Task: estimate the PBE result for GaCuSSe in Cc, no. 9.
Answer: bulk modulus 67 GPa

Task: estimate the LDA result for Au$_2$ReCl$_6$ in R$\bar{3}$, no. 148 (remark: not the ground state; doubtful).
Answer: bulk modulus 45 GPa

Task: estimate the PBEsol result for Al4PAs2Sb in P3m1.
Answer: bulk modulus 69 GPa

Q: What does PBE give for Ti$_2$LaNaO$_6$ in P4/mmm, no. 123?
A: The bulk modulus is 177 GPa.